Computed values

compound; case; method; remark; result
CF3* dissociation to CF2* + F* at the (100) surface of rhodium; -; harmonic transition-state theory on optB88-vdW//rev-vdW-DF2; the same calculation in rev-vdW-DF2 missed its lab check on barriers; "log10 k_fwd (s⁻¹) at 200 °C 9.7; log10 k_fwd (s⁻¹) at 300 °C 10.3; log10 k_fwd (s⁻¹) at 400 °C 10.7; log10 of the reverse reaction rate per site in s⁻¹ at unit coverages and 300 °C 5.2"
cleavage of oxygen from surface-bound HCO, with CH and O both staying adsorbed, on NiAl(100) terminated by aluminum; -; harmonic transition-state theory on optB88-vdW//rev-vdW-DF2; the same calculation in rev-vdW-DF2 missed its lab check on barriers; "log10 k_fwd (s⁻¹) at 200 °C 9.6; log10 k_fwd (s⁻¹) at 300 °C 10.3; log10 k_fwd (s⁻¹) at 400 °C 10.7; log10 of the reverse reaction rate per site in s⁻¹ at unit coverages and 300 °C -0.2"
reaction MoCp2* + H* → Mo(Cp)* + CpH* on Mo(321); -; harmonic transition-state theory on optB88-vdW//rev-vdW-DF2; "the same calculation in rev-vdW-DF2 missed its lab check on barriers; an adsorbate's ring lies on the surface, and has nearly left its metal; the saddle is only one stage's, and another may be higher; the barrier may be far too high, as the path may not begin at the reactant's lowest pose; DFT didn't follow the whole path; the saddle is mainly another motion than the bond's breaking"; "log10 of the forward rate constant in s⁻¹ at 200 °C, per site at unit coverages -2.4; log10 of the forward rate constant in s⁻¹ at 300 °C, per site at unit coverages 0.3; log10 of the forward rate constant in s⁻¹ at 400 °C, per site at unit coverages 2.2"
reaction AlH2(EtCp)* → AlH2* + (EtCp)* on Al/Ru-terminated RuAl(110); -; harmonic transition-state theory on r²SCAN+rVV10//rev-vdW-DF2; "the same calculation in rev-vdW-DF2 missed its lab check on barriers; an adsorbate's ring lies on the surface, and has nearly left its metal; close to its periodic image, so may depend on the cell's size; the barrier may be too low, as DFT didn't follow the whole path; the slab's lower magnetic state isn't used"; "log10 k_fwd (s⁻¹) at 200 °C 1.0; log10 k_fwd (s⁻¹) at 300 °C 3.2; log10 k_fwd (s⁻¹) at 400 °C 4.7"
splitting of CCHCCH(O)CH2CH2CC* into co-products CCCH2CH2CH(C)O* and CHC* on the (100) face of iridium; -; harmonic transition-state theory on rev-vdW-DF2; this method missed its lab check on barriers; "log10 k_fwd (s⁻¹) at 200 °C -1.2; log10 k_fwd (s⁻¹) at 300 °C 1.3; log10 k_fwd (s⁻¹) at 400 °C 3.2; log10 of the reverse reaction rate per site in s⁻¹ at unit coverages and 300 °C -0.2"
reaction Ru(cyclo[C(CH2CH3)CCHCHCH])(dmpd)* → Ru(dmpd)* + cyclo[C(CH2CH3)CCHCHCH]* on Ru(10-15); dmpd: 2,4-dimethylpentadienyl; harmonic transition-state theory on r²SCAN+rVV10//rev-vdW-DF2; "the same calculation in rev-vdW-DF2 missed its lab check on barriers; an adsorbate's ring lies on the surface, and has nearly left its metal"; "log10 k_fwd (s⁻¹) at 200 °C 1.9; log10 k_fwd (s⁻¹) at 300 °C 3.9; log10 k_fwd (s⁻¹) at 400 °C 5.4"
the reaction Si2Cl6* → 2 SiCl3* on Ni/Si-terminated NiSi(111) precovered with 1.7 CH2CHCH2 per nm²; 1.16 nm² cell; harmonic transition-state theory on RPBE//rev-vdW-DF2; "the layer rearranges into a higher form than its reference, and a lower one may exist; DFT didn't follow the whole path; may be too fast, as any rise to the separated fragments isn't counted; the reactant is unbound in this method, so this means little"; "log10 k_fwd (s⁻¹) at 200 °C -10.5; log10 k_fwd (s⁻¹) at 300 °C -6.5; log10 k_fwd (s⁻¹) at 400 °C -3.7"
the reaction Hf(HCl)(NH2)CpCl* → Hf(NH2)CpCl* + HCl* on Hf/N-terminated HfN(100); -; harmonic transition-state theory on rev-vdW-DF2; "this method missed its lab check on barriers; a reactant or product has no intact minimum"; "log10 k_fwd (s⁻¹) at 200 °C 11.3; log10 k_fwd (s⁻¹) at 300 °C 11.4; log10 k_fwd (s⁻¹) at 400 °C 11.6"